Simulation summary

When the (10-10) surface of Zr3Co2Cu3 (space group P-62m) (11.3 Å film) is calculated with MACE-MPA-0 (machine-learned potential), the surface energy is 2.1 J/m².

We ran HSEsol on the orthorhombic GeNi3Pd2Si3(010) surface (space group #38) (5.4 Å film) and found that its work function is 4.9 eV.

When Ba2LaCo2TaO8 (space group P4/mmm) is calculated with N12-SX, the largest spin moment on one atom is 2.609 μB.

We ran r2SCAN+D3(BJ)-ATM on a neutral Ga monovacancy (V_{Ga}) (site 3 of 3) in monoclinic Al2As3Ga2P (space group #8) (32-atom cell) (remark: doubtful: the moment doesn't fit the electron count, so bands are partly filled on this k-mesh) and found that its net spin moment of the cell is 1.556 μB and its largest spin moment on one atom is 0.334 μB.

When monoclinic zirconium tungstate (ZrW2O8) (space group #12) is calculated with evGW0@r2SCAN, the calculated band gap is 5.2 eV. In experiments on ZrW2O8 (P213), the band gap is 4.0 eV (powder).

When the trigonal Ga3N2P(10-10) surface (space group #157) (15.3 Å film) is calculated with r2SCAN meta-GGA, the electron affinity is 4.4 eV.

We ran r2SCAN meta-GGA on the tetragonal intermetallic Pd8Al(001) surface (space group #139) (3.9 Å film) and found that its work function is 4.9 eV.

We ran r2SCAN meta-GGA on Ni substituting for Cu in Cu2CdSnSe3Te (space group Cm) (25% Ni) and found that its lattice constant a is 8.445 Å, its lattice constant b is 8.353 Å, its lattice constant c is 7.200 Å, its mean distance from the doped site to its 4 nearest neighbours is 2.436 Å and its change in volume per atom is -0.284 %.

When the tetragonal intermetallic SrMg2InSn(100) surface (space group #107) (11.7 Å film) is calculated with DFT (PBEsol) (remark: doubtful: the k-mesh, or the interpolation on it, may be too coarse), the work function is 3.6 eV.

When cubic intermetallic Y3LuNi16Cd4 (space group #215) is calculated with r2SCAN meta-GGA, the formation energy is -0.3 eV per atom.

We ran r2SCAN+D3(BJ)-ATM+SOC on NbIr (space group Pmma) (remark: doubtful: the average over energy may be far from the value at the Fermi level itself, and can even change the other way) and found that its density of states within about 0.4 eV of the Fermi level is 0.848 states/eV per atom.

When arsenopyrite-type rhodium diphosphide is calculated with DFT (PBEsol), the volume is 15 Å³ per atom.

We ran TM on Ge on the Al site (Ge_{Al}) (site 4 of 4) in monoclinic Al4As7Ga4Sb (space group #8) (1 in 8) (remark: doubtful: it includes the strain energy of another functional's geometry) and found that its substitution energy is 1.5 eV.

We ran SOGGA on Br substituting for S (next to 2 Sn and 1 Zr) in a sheet of ZrSnS2Te2 (1 in 12) (remark: doubtful) and found that its work function is 5.1 eV.

We ran PET-OMat-S (machine-learned potential) on Ag on the Pt site (Ag_{Pt}) (6-fold site) in rhombohedral rubidium platinum sulfide (RbPt2S3) (space group #166) (1 in 8) and found that its substitution energy is 2.2 eV.

We ran r2SCAN meta-GGA on a neutral H interstitial defect (H_{i}) in cubic intermetallic YbCu4Cd (space group #216) (24-atom cell) and found that its largest shift of a host atom is 0.196 Å.

We ran HSE03 on a neutral Se monovacancy (V_{Se}) (site 2 of 3) in orthorhombic Se3TaTeW (space group #44) (24-atom cell) and found that its density of states within about 0.4 eV of the Fermi level is 0.378 states/eV per atom.

When monoclinic Ag4CdGe2S7 (space group #9) is calculated with PET-OMat-S (machine-learned potential), the formation energy is -0.3 eV per atom.

When the (001) surface plane of orthorhombic scandium zinc nitride (Sc2ZnN) (space group #63) (4.4 Å film) is calculated with PET-OMat-S (machine-learned potential), the surface energy is 1.1 J/m².

We ran r2SCAN meta-GGA on the tetragonal intermetallic Pt3Ni(100) surface (space group #139) (7.7 Å film) and found that its density of states within about 0.2 eV of the Fermi level is 1.202 states/eV per atom, its spin polarisation near the Fermi level is -37.50 % and its largest spin moment on one atom is 1.020 μB.

When Fe on the Si site (Fe_{Si}) in B20 cobalt monosilicide (space group #198) (1 in 16) is calculated with DFT-LDA (remark: doubtful: the moment doesn't fit the electron count, so bands are partly filled on this k-mesh), the net spin moment of the cell is 4.664 μB and the largest spin moment on one atom is 2.672 μB.

When orthorhombic intermetallic Mg2Hf2ZnCd3 (space group #69) is calculated with r2SCAN meta-GGA, the volume is 20 Å³ per atom.

We ran HISS on Ti2NbMoC4 (space group R-3m) and found that its density of states within about 0.2 eV of the Fermi level is 0.284 states/eV per atom.

When the (100) surface of SrFeB (space group P4/nmm) (7.4 Å film) is calculated with r2SCAN meta-GGA (remark: doubtful: it includes the strain energy of another functional's geometry), the surface energy is 1.4 J/m².